1. atomic P adsorbed on Mo/N-terminated β-Mo2N(001): rev-vdW-DF2 (remark: this method missed its lab check) formation energy (against PH3(g) and H2(g)) -2.51 eV
2. a-InGaZnO4, In atom (bonded to 6 O; 3.44 Å from the defect) at interstitial H (charge +1; as a hydroxyl; nearest metals Zn at 2.5 Å, Ga at 2.5 Å, In at 2.6 Å, In at 3.4 Å and In at 3.4 Å): LAK on r2SCAN geometries (remark: such values missed their lab check, which had only other elements; a learned potential made the glass) quadrupole coupling C_Q of ¹¹⁵In 301 MHz
3. gaseous Rh(NO)⁺, doublet, cation of: nitrosylrhodium: ωB97X-D3(BJ) Hirshfeld charge on the Rh atom 0.70 e, Hirshfeld charge on the nitrosyl ligand 0.30 e, Hirshfeld spin population on the Rh atom 1.09, Hirshfeld spin population on the nitrosyl ligand -0.09
4. amorphous oxide with a metal composition of In:Ga:Zn = 2:1:2, Zn atom (bonded to 4 O at 1.86 to 2.11 Å), defect-free, quenched sample 4: LAK on r2SCAN geometries (remark: such values missed their lab check; a learned potential made the glass) quadrupole coupling C_Q of ⁶⁷Zn -24.6 MHz
5. titanium carbide (Fm-3m), H randomly substituted for C, 5.8 per 100 lattice sites, or 12% of the C sites, atoms at rest, averaged over directions: LDA + Kubo-Greenwood on PBEsol geometries (remark: not checked against measurements) residual resistivity 195 μΩ cm, residual resistivity per defect concentration 34 μΩ cm per % of sites
6. breaking of the Ge-S bond in a cluster model of GeS2, GeH2(OH)-SGeH3, on reaction with H3PO4 in the aqueous phase, 3 further explicit waters, etchant at 1 mol/L, direct path with no adduct: PBE0-D3(BJ)/SMD//B3LYP-D4 (remark: this method missed its lab check; the change with temperature is unreliable) log10 of the Eyring rate per bond in s⁻¹ (80 °C, 1 mol/L of etchant) -0.1, log10 of the Eyring rate per bond in s⁻¹ (160 °C, 1 mol/L of etchant) 0.4
7. gaseous Mo(C4H6)(CO)4⁻, doublet, rearranged, anion of: (butadiene)tetracarbonylmolybdenum: ωB97X-D3(BJ) shortest Mo-C distance 1.941 Å
8. Hg2Rb (Imma), axes a < b < c: r2SCAN meta-GGA lattice constant a 5.356 Å, lattice constant b 8.390 Å, lattice constant c 9.297 Å